{"compound": "rhombohedral Sb2Se3", "system": "2D form, 2-layer stack", "method": "r2SCAN+D4", "electron affinity (EA) [eV]": 4.84, "experiment": "Sb2Se3 (Pnma): electron affinity = 4.15 eV"}
{"compound": "(11-20) Cs2O surface", "space_group": "R-3m, No. 166", "system": "t_film = 10.7 Å", "method": "LDA", "electron affinity (EA) [eV]": 1.92, "experiment": "Cs2O (R-3m): electron affinity = 0.6 eV (approximate)"}
{"compound": "(11-20) Al2As3In surface", "space_group": "P3m1, No. 156", "system": "t_film = 6.2 Å", "method": "HSE06@PBE", "electron affinity (EA) [eV]": 4.55}
{"compound": "CdI2-type HfSe2", "system": "2D form, thickness 1 layer", "method": "LDA", "electron affinity (EA) [eV]": 5.19}
{"compound": "(0001) β-N4Si3 surface", "space_group": "P63/m, No. 176", "system": "t_film = 5.8 Å", "method": "LAK", "electron affinity (EA) [eV]": 3.52, "experiment": "N4Si3 (amorphous): electron affinity = 2.1 eV"}
{"compound": "GaAlP2", "space_group": "P3m1", "system": "(11-20) surface, 7.7 Å film", "method": "GGA-PBE", "electron affinity (EA) [eV]": 3.94}
{"compound": "(11-20) AsGaInSb surface", "space_group": "R3m, No. 160", "system": "t_film = 8.5 Å", "method": "WC", "electron affinity (EA) [eV]": 3.81}
{"compound": "(11-20) ordered ZnSe0.5Te0.5 surface", "space_group": "P3m1, No. 156", "system": "t_film = 8.3 Å", "method": "RPBE", "electron affinity (EA) [eV]": 3.43}